DFT-r2SCAN predicts that LuY3N4 (Cmmm) has a calculated VBM–CBM gap of 0.49 eV.